KORb₂S₃Ta [Cm], gap: HSE06, wavelength: 1064, thickness: 500; an independent-particle absorption spectrum (r²SCAN, shifted to HSE06's gap); calculated optical absorption edge minus bandgap: 0.01 eV; polarization anisotropy of the absorption onset: 0.46 eV; α at λ = 1064 nm: 0.00 per μm; photovoltaic efficiency limit for an absorber thickness of 500 nm: 0.0 %; Abbe number: 18.1
TlInTe (thallium indium telluride) [P3̄m1]; PBEsol; magnetic moment: 0.00 μB per atom
C₂N₄Zr [C2/m]; r²SCAN+rVV10; magnetic moment: 0.00 μB per atom
NbTc₂Ge (niobium technetium germanide) [Fm3̄m]; PBEsol; electrical resistivity of a square nanowire 8 nm wide at 300 K: 25.9 μΩ·cm
La-Ru compound La₄Ru₃ [I4̄3d]; r2SCAN; magnetic moment: 0.00 μB per atom
RbSnF₃ (rubidium tin fluoride) [Pnma]; r²SCAN+rVV10; magnetic moment: 0.00 μB per atom
bismuth sulfoiodide [Pmmn]; r²SCAN, averaged at 300 K; average hole effective mass: 0.54 m_0
Hg₃Br₂ (mercury bromide) [C2/m]; r²SCAN+rVV10; calculated minimum direct energy gap: 1.59 eV